DFT results

Compound  Space group  Case  Functional  Remark  CBM depth below vacuum [eV]
ZnLiCl3  -  V_Cl^{×} (4-fold site) in a sheet, 40-atom cell  r2SCAN+rVV10  doubtful  3.81
CdHg4SSe4  Imm2  (010) surface, 6.5 Å film  DFT-HSE06  -  4.40
SiGe  P4122  (001) surface, 6.9 Å film, hydrogen-capped  DFT-HSE06  -  3.24
Al2SrTe4  I422  (100) surface, 16.4 Å film  DFT (LDA)  -  4.08
HgBaKSb  F-43m  (110) surface, 5.8 Å film  r2SCAN+rVV10  -  2.04
ZnPbO2  P4mm  2D slab, 1 layer  DFT-r2SCAN  doubtful  3.14
GaSe2  P-1  2D slab, 4 layers  r2SCAN+D3(BJ)  -  4.09
LaSeF (lanthanum fluoroselenide)  P63/mmc  (11-20) surface, 6.3 Å film  DFT-PBEsol  -  2.81
Ce2N2Se  P-3m1  (11-20) surface, 5.8 Å film  DFT-r2SCAN  -  3.12
Ag3AsS4 (silver tetrathioarsenate)  I-42m  (100) surface, 8.4 Å film  DFT-HSE06  -  4.45
RbLiZnO2  C2/m  (100) surface, 14.3 Å film  DFT-HSE06  -  0.91
TiWO4  P21212  (100) surface, 9.3 Å film  DFT (LDA)  -  5.47